First-principles data

Zr₂FeAl₃ (space group R3̄m, rhombohedral) (spins tetrahedral) was studied in DFT (LDA) (remark: doubtful), where its energy relative to the parallel start equals 1.779 meV per Fe atom. Within hybrid DFT (HSE06), FeCuAl (space group P4/nmm, tetragonal) (spins up-up-down-down) (remark: doubtful) is found to have an energy relative to the parallel start of 262.1 meV per Fe atom. Within HSEsol, Fe₂Ir₃ (space group C2/m, monoclinic) (spins up-up-down) (remark: doubtful) is found to have an energy relative to the parallel start of 30.14 meV per Fe atom. Ru₂FeAl (space group Fm3̄m, cubic) (spins up-up-down-down) was studied in WC (remark: doubtful), where its energy relative to the parallel start equals 78.64 meV per Fe atom. LaFeO₃ (space group R3̄c, rhombohedral) (spins up-down-up-down) was studied in PBEsol+U (remark: doubtful), where its energy relative to the parallel start equals -285.8 meV per Fe atom. Within DFT (PBEsol), LiFeO₂ (space group I4₁/amd, tetragonal) (spins 90° spiral) (remark: doubtful) is found to have an energy relative to the parallel start of 31.81 meV per Fe atom. Within DFT (LDA), TaFe (space group Pm-3m) (spins up-up-down-down) (remark: doubtful) is found to have an energy relative to the parallel start of 46.98 meV per Fe atom. TaFeTe2 (space group P3m1) (spins up-up-down) was studied in PBEsol+SOC (remark: doubtful: it includes the strain energy of another functional's geometry), where its energy relative to the parallel start equals -9.823 meV per Fe atom. D019 Fe₃Ga (spins up-up-down) was studied in DFT (r2SCAN) (remark: doubtful), where its energy relative to the parallel start equals 344.8 meV per Fe atom. Within hybrid DFT (HSE06), Fe₃Ge₂ (space group R3̄m, rhombohedral) (spins 120° order) (remark: doubtful) is found to have an energy relative to the parallel start of 436.0 meV per Fe atom. PdFeCl₄ (space group I4̄, tetragonal) (spins up-down-up-down) was studied in WC (remark: doubtful), where its energy relative to the parallel start equals 62.29 meV per Fe atom. VFeAs₂ (space group Pmc2₁, orthorhombic) (spins up-up-down-down) was studied in DFT (r2SCAN) (remark: doubtful), where its energy relative to the parallel start equals 134.0 meV per Fe atom. Within sX-LDA, SrFeBi2O6 (space group R3) (spins up-up-down) (remark: doubtful: the k-mesh, or the interpolation on it, may be too coarse) is found to have an energy relative to the parallel start of -2.511 meV per Fe atom. TiFeN (space group P4/nmm, tetragonal) (spins 90° spiral) was studied in DFT (r2SCAN) (remark: doubtful), where its energy relative to the parallel start equals 297.5 meV per Fe atom. Within LDA+U, FeGaO₃ (space group P6₃/mmc, hexagonal) (spins 90° spiral) (remark: doubtful: differences from other cells or methods may come from unequal k-meshes, smearings or other settings) is found to have an energy relative to the parallel start of -1.887 meV per Fe atom. Within r²SCAN+SOC, TiFe4Ir (space group F-43m) (spins up-up-down-down) (remark: doubtful) is found to have an energy relative to the parallel start of 314.7 meV per Fe atom.